{"formula": "WTa2Si2C5", "sg": "P3m1, #156", "xc": "r²SCAN", "electronic density of states near the Fermi level (within about 0.4 eV) [states/eV per atom]": 0.354}
{"formula": "SnMoS4", "sg": "Pmmn, #59", "xc": "r2SCAN+D3(BJ)", "electronic density of states near the Fermi level (within about 0.4 eV) [states/eV per atom]": 0.382}
{"formula": "Fe2YbGe2", "sg": "I4/mmm, #139", "case": "AFM stacking of FM (001) layers", "xc": "r2SCAN+rVV10", "remark": "doubtful", "electronic density of states near the Fermi level (within about 0.4 eV) [states/eV per atom]": 2.312}
{"formula": "La8P3NS3", "sg": "R-3m, #166", "xc": "MS-PBEl", "electronic density of states near the Fermi level (within about 0.4 eV) [states/eV per atom]": 0.588}
{"formula": "Ru3WNb2Ti2", "sg": "P4mm, #99", "case": "P4mm-type order, 17% pairs of dissimilar atoms", "xc": "HSE", "electronic density of states near the Fermi level (within about 0.4 eV) [states/eV per atom]": 0.371}
{"formula": "WScMg2O6", "sg": "R3, #146", "case": "R3-type order, 100% pairs of dissimilar atoms", "xc": "r²SCAN", "electronic density of states near the Fermi level (within about 0.4 eV) [states/eV per atom]": 0.558}
{"formula": "ordered Sn1.5Ge0.5Pb5", "sg": "R3m, #160", "xc": "GGA-PBEsol", "electronic density of states near the Fermi level (within about 0.4 eV) [states/eV per atom]": 0.268}
{"formula": "Ni9Mn2Hf", "sg": "P4/mmm, #123", "case": "[100] axis strained by +1.5%, remaining dimensions unchanged", "xc": "r²SCAN", "electronic density of states near the Fermi level (within about 0.4 eV) [states/eV per atom]": 0.599, "spin polarization around the Fermi energy [%]": -28.27, "maximum local spin moment [μ_B]": 3.729, "strain energy Es [meV/atom]": 2.120, "uniaxial stress (tension positive) [GPa]": 3.745}
{"formula": "PdSb", "sg": "Cmcm", "xc": "GGA-PBEsol", "electronic density of states near the Fermi level (within about 0.4 eV) [states/eV per atom]": 0.458}
{"formula": "MoNbSe4", "sg": "Amm2, #38", "xc": "rev-vdW-DF2", "electronic density of states near the Fermi level (within about 0.4 eV) [states/eV per atom]": 0.416}
{"formula": "Sc8B2N2Se3S", "sg": "C2/m, #12", "case": "constrained to the Sc8C2N2Se3S lattice", "xc": "GGA-PBEsol", "electronic density of states near the Fermi level (within about 0.4 eV) [states/eV per atom]": 0.243}
{"formula": "C14 Co2Ta", "case": "(10-10) biaxial strain, ε∥ = +3.6%, ε⊥ = 0", "xc": "GGA-PBEsol", "electronic density of states near the Fermi level (within about 0.4 eV) [states/eV per atom]": 1.559, "strain energy Es [meV/atom]": 56.09, "⟨σ∥⟩ (tension positive) [GPa]": 18.93}